At the r2SCAN level, Ag5(PO4)Se (space group P4/nmm) shows a highest polar longitudinal frequency of 1029 cm-1. According to r2SCAN, NdY3S6 (space group P2_1/m) has a highest polar longitudinal frequency of 364 cm-1. At the r2SCAN level, BaCu2F8 (space group C2) shows a highest polar longitudinal frequency of 686 cm-1. At the r2SCAN level, Cu2P7 (space group C2/m) shows a highest polar longitudinal frequency of 495 cm-1. According to r2SCAN+U and HSE06, FePO4 (space group Pbca) has a highest polar longitudinal frequency of 1185 cm-1. At the r2SCAN+U and HSE06 level, CoInF6 (space group P-1) shows a highest polar longitudinal frequency of 644 cm-1. At the r2SCAN level, LaSb5O12 (space group R-3m) shows a highest polar longitudinal frequency of 812 cm-1. According to r2SCAN, Cs2ZnH4 (space group Pnma) has a highest polar longitudinal frequency of 1529 cm-1. At the r2SCAN and r2SCAN+rVV10 level, Ba2ZnP2 (space group Cmc2_1) shows a highest polar longitudinal frequency of 308 cm-1. At the r2SCAN and HSE06 level, Ba2CrNbS6 (space group C2/m) shows a highest polar longitudinal frequency of 405 cm-1. According to r2SCAN, Sc4N2Se3 (space group C2/m) has a highest polar longitudinal frequency of 778 cm-1. According to r2SCAN, Y4Al4O11 (space group Pm) has a highest polar longitudinal frequency of 750 cm-1. At the r2SCAN level, SrY2Si3O10 (space group P-1) shows a highest polar longitudinal frequency of 1094 cm-1. At the r2SCAN level, La2Zn2O5 (space group Pnma) shows a highest polar longitudinal frequency of 593 cm-1. At the r2SCAN+U and HSE06 level, Mg3Ni5O8 (space group R-3m) shows a highest polar longitudinal frequency of 647 cm-1. At the r2SCAN and r2SCAN+rVV10 level, PrTeCl (space group P4/nmm) shows a highest polar longitudinal frequency of 249 cm-1. According to r2SCAN, Na2SrMg(PO4)2 (space group C2/c) has a highest polar longitudinal frequency of 1176 cm-1. According to r2SCAN, NaYP2S6 (space group P-1) has a highest polar longitudinal frequency of 638 cm-1. At the r2SCAN+U and HSE06 level, CaMn2O4 (space group Pbcm) shows a highest polar longitudinal frequency of 774 cm-1. At the r2SCAN level, MgAgAs-type ErNiSb shows a highest polar longitudinal frequency of 194 cm-1. According to r2SCAN, Sr4HfO6 (space group R-3c) has a highest polar longitudinal frequency of 562 cm-1. At the r2SCAN and r2SCAN+rVV10 level, SrCaAuBi (space group F-43m) shows a highest polar longitudinal frequency of 157 cm-1. According to r2SCAN, Ba2TbNbO6 (space group I4/m) has a highest polar longitudinal frequency of 691 cm-1. At the r2SCAN+U and HSE06 level, SrFe12O19 (space group P63/mmc) shows a highest polar longitudinal frequency of 716 cm-1. According to r2SCAN+U and HSE06, Sr6YFe(BO3)6 (space group R-3) has a highest polar longitudinal frequency of 1352 cm-1. At the r2SCAN level, ZnTaO3 (space group P-1) shows a highest polar longitudinal frequency of 829 cm-1. At the r2SCAN and r2SCAN+rVV10 level, Ba4BiPO (space group I4mm) shows a highest polar longitudinal frequency of 317 cm-1. According to r2SCAN and HSE06, Rb3CoO2 (space group Pnma) has a highest polar longitudinal frequency of 762 cm-1. At the r2SCAN+U and HSE06 level, CaMoF6 (space group R-3) shows a highest polar longitudinal frequency of 663 cm-1. At the r2SCAN level, Te2O5 (space group P2_1) shows a highest polar longitudinal frequency of 827 cm-1. At the r2SCAN level, NaHg2O2I (space group P6222) shows a highest polar longitudinal frequency of 629 cm-1. At the r2SCAN level, Cu2WO4 (space group P-1) shows a highest polar longitudinal frequency of 933 cm-1.